Calculated properties

r²SCAN predicts that orthorhombic ScMgZn$_{10}$ (Pmmm) has an interband ε2 (3 eV) of 22 and an interband ε2 (5 eV) of 4.1.

r²SCAN predicts that CaAgIn6 (P4/mmm) has an interband ε2 (0.5 eV) of 80, an interband ε2 (0.75 eV) of 48, an interband ε2 (1 eV) of 42, an interband ε2 (1.25 eV) of 41, an interband ε2 (1.5 eV) of 40 and an interband ε2 (2 eV) of 27.

r²SCAN predicts that BaSrAg2O4 (I4/mmm) has an interband ε2 (3 eV) of 1.5 and an interband ε2 (5 eV) of 2.1.

r²SCAN gives Ba2GaSn3 (Cm) an interband ε2 (0.5 eV) of 16, an interband ε2 (0.75 eV) of 9.3, an interband ε2 (1 eV) of 8.9, an interband ε2 (1.25 eV) of 9.9, an interband ε2 (1.5 eV) of 12 and an interband ε2 (2 eV) of 15.

r²SCAN predicts that monoclinic La$_{5}$Pd$_{5}$Cu$_{2}$ (C2/m) has an interband ε2 (0.5 eV) of 87, an interband ε2 (0.75 eV) of 46, an interband ε2 (1 eV) of 29, an interband ε2 (1.25 eV) of 23, an interband ε2 (1.5 eV) of 19 and an interband ε2 (2 eV) of 14.

r²SCAN predicts that LaCo2Ga2B (P4/mmm) has an interband ε2 (0.5 eV) of 51, an interband ε2 (0.75 eV) of 28, an interband ε2 (1 eV) of 21, an interband ε2 (1.25 eV) of 21, an interband ε2 (1.5 eV) of 18 and an interband ε2 (2 eV) of 17.

r²SCAN gives LaZn2Al2 (I4/mmm) an interband ε2 (0.5 eV) of 16, an interband ε2 (0.75 eV) of 18, an interband ε2 (1 eV) of 23, an interband ε2 (1.25 eV) of 30, an interband ε2 (1.5 eV) of 26 and an interband ε2 (2 eV) of 27.

r²SCAN gives tetragonal Y$_{5}$PdCu$_{4}$ (P4/mmm) an interband ε2 (0.5 eV) of 59, an interband ε2 (0.75 eV) of 49, an interband ε2 (1 eV) of 26, an interband ε2 (1.25 eV) of 15, an interband ε2 (1.5 eV) of 8.8 and an interband ε2 (2 eV) of 5.6.